HSE06 run on HgZnPdF6 (space group P-31c) finished: theoretical band gap = 3.17 eV